Simulation summary

[r²SCAN] orthorhombic PbSi3O8 (#71): average distance between Si and its 6 nearest neighbours = 1.829 Å
[PBEsol] zinc-blende cadmium(II) sulfide, -3.6% biaxial strain in the (001) plane: Poisson's ratio from the Hill-averaged bulk and shear moduli = 0.391, polycrystalline P-wave velocity = 4.213 km s⁻¹, transverse sound velocity vt of the polycrystalline aggregate = 1.785 km s⁻¹, ΘD (elastic) = 207.6 K; vs observed: unstrained CdS (P63mc): longitudinal speed of sound = 4.47 km/s, Debye temperature = 215 K (from elastic constants, low-temperature limit, T = 0); unstrained CdS (hexagonal, P63mc): Poisson's ratio = 0.38 (293 K, polycrystal average from single-crystal data); unstrained CdS (hexagonal, class 6mm, P63mc): transverse speed of sound = 1800 m/s (piezoelectrically stiffened shear mode v4D)
[PW91] rock-salt SrS (Fm-3m), +1% uniaxial strain along [001]: calculated minimum direct band gap = 2.893 eV; vs observed: unstrained SrS (NaCl type, Fm-3m): smallest direct gap = 4.83 eV (single crystal, 2 K, direct gap at X point)
[PET-OMAD-S (machine-learned potential)] HfTi (P4/mmm): ΘD (elastic) = 208.9 K
[PBEsol] monoclinic YTaS4 (#13): average S-site bond length (first coordination sphere) = 2.393 Å
[WC] zinc-blende cadmium(II) telluride: CBM effective mass = 0.05 mₑ; vs observed: electron mass = 0.11 m_e (density-of-states)
[r2SCAN+rVV10] Ni2B (I4/mcm): density of states N(E) averaged over approximately EF ± 0.2 eV = 0.575 states/eV per atom, free-carrier plasma energy averaged over all directions = 5.048 eV, ab-plane unscreened plasma frequency = 4.657 eV, ωp ∥ c = 5.750 eV, direction-averaged ρλ = 7.830 10⁻¹⁶ Ω m², bulk resistivity × MFP, basal plane = 9.399 10⁻¹⁶ Ω m²
[MACE-MPA-0 (machine-learned potential)] Ga2AlAs2Sb (I-4m2): C44 = 42.50 GPa, Poisson's ratio from the Hill-averaged bulk and shear moduli = 0.287, empirically predicted hardness HV = 4.397 GPa, polycrystalline P-wave velocity = 4.523 km s⁻¹, transverse sound velocity vt of the polycrystalline aggregate = 2.472 km s⁻¹, ΘD (elastic) = 279.1 K
[PBEsol+SOC] BeTe (F-43m): calculated electronic band gap = 1.49 eV; vs observed: band gap = 2.8 eV (indirect)
[PBEsol] rhombohedral Ca2AsBr (#166), on the lattice of Ca2AsI: ⟨dNN⟩ = 3.015 Å, mean Br-site bond distance (CN = 6) = 3.321 Å
[PBEsol] B2 ruthenium monoaluminide: density of states N(E) averaged over approximately EF ± 0.2 eV = 0.778 states/eV per atom, mean magnitude of the group velocity on the Fermi surface = 5.671 10⁵ m/s, free-carrier plasma energy averaged over all directions = 7.867 eV, direction-averaged ρλ = 5.529 10⁻¹⁶ Ω m²
[PBEsol] orthorhombic ScNi2Si2 (#69): ΘD (elastic) = 479.1 K